DFT results

- Cu5O2(PO4)2 (P-1): r2SCAN+U calculated E_gap 1.98 eV
- Co5Al4Ge (P4/mmm): DFT-r2SCAN bulk modulus K 183 GPa
- GaCu3S4 (I-42m): DFT-r2SCAN enthalpy of formation -0.52 eV per atom
- AuTi2N MAX phase: the RPA on formation and cohesion (on r2SCAN's orbitals) (remark: from hcp Ti) RPA energy of formation ΔEf -1.085 eV per atom